DFT results

r²SCAN gives Cd2In3Sn3O12 in I2_12_12_1 a bulk modulus of 158 GPa. r2SCAN+rVV10 gives an Ir(001)/orthorhombic perovskite-structured YAlO3(100) stack (remark: this method failed a lab check: a work of adhesion's change between two substrates) a work of separation of 1.66 J/m², a work of adhesion (at most twice the metal's surface energy) of 1.66 J/m² and a contact angle of 122 degrees.